First-principles data

## cubic RhSi (space group P2₁3), B20 structure, in shear on (001) along [010], other stresses relaxed
r²SCAN results
d(Rh–Rh) (most elongated Rh–Rh bond, shear strain γ = 14%): 3.164 Å
d(Rh–Rh) (most elongated Rh–Rh bond, shear strain γ = 15.7%): 3.220 Å
d(Rh–Rh) (most elongated Rh–Rh bond, shear strain γ = 17.5%): 3.295 Å
d(Rh–Rh) (most elongated Rh–Rh bond, shear strain γ = 21%): 3.512 Å